DFT results

compound, space group, method, result
LiOH·2H₂O, Cm, r2SCAN+rVV10, volume 7 A^3/atom
Zr₃Te₂S₂Cl₄, P2, HSEsol, computed minimum direct band gap 0.74 eV; crystal density 3.92 g/cm^3; signed distance to the hull of all other phases (positive above) 44 meV/atom